Simulation summary

crystal  symmetry  system  theory  calculated band gap Eg [eV]  lab value
intermetallic Pt6CdAg3  Pm  +2.25% biaxial strain in the (010) plane  HSE  0.00  -
intermetallic TiAuAl  Cmcm  -  PBEsol+SOC  0.00  -
intermetallic AuPt2  C2/m  on the lattice of AuCu2  HSE12s  0.00  -
α-bismuth trioxide  -  +1.6% biaxial strain in the (001) plane, other dimensions held  r2SCAN+D4  2.80  unstrained Bi2O3 (P21/c): band gap 2.9 eV
ZnIn2SiO6  R3  -  r²SCAN  2.56  -
intermetallic MgMoRu2  P4/mmm  -  MS-PBEl  0.00  -
In4Ge2TeS  I-4  -  GW (G0W0 from HSE06)  0.52  -
AlIn3As2Sb2  Cmm2  -0.5% uniaxial strain along [010]  HSE  0.55  -